1. intermetallic HfNbMn$_2$(1 1 0) (Fm$\bar{3}$m), 8.7 Å film: DFT-PBEsol γ$_{surf}$ 2.6 J/m2
2. LaRuGe (lanthanum ruthenium germanide) (P4/nmm), (1 0 0) surface plane, 4.3 Å film: r2SCAN+SOC (remark: doubtful: it includes the strain energy of another functional's geometry) γ$_{surf}$ 1.2 J/m2
3. ScTiSnN (scandium titanium tin nitride) (P6$_3$mc), (11$\bar{2}$0) surface plane, 7.9 Å film: r2SCAN+SOC (remark: doubtful: it includes the strain energy of another functional's geometry) γ$_{surf}$ 1.5 J/m2
4. intermetallic TaRu(1 1 0) (Cmmm), 9.0 Å film: r2SCAN+rVV10 (remark: doubtful: it includes the strain energy of another functional's geometry) γ$_{surf}$ 2.5 J/m2
5. intermetallic Nb$_3$Ni$_2$(1 1 0) (I4/mmm), 4.5 Å film: MACE-MPA-0 (machine-learned potential) γ$_{surf}$ 2.0 J/m2
6. intermetallic Sr$_6$Pt$_2$Au(11$\bar{2}$0) (P$\bar{3}$1m), 14.8 Å film: DFT-r2SCAN γ$_{surf}$ 0.6 J/m2
7. ordered LaSe$_{0.8}$S$_{0.2}$(1 1 0) (I4/mmm), 6.0 Å film: DFT (LDA) (remark: doubtful: it includes the strain energy of another functional's geometry) γ$_{surf}$ 0.7 J/m2
8. intermetallic Y$_4$Zn$_3$Al(10$\bar{1}$0) (R$\bar{3}$m), 5.8 Å film: DFT-r2SCAN γ$_{surf}$ 1.3 J/m2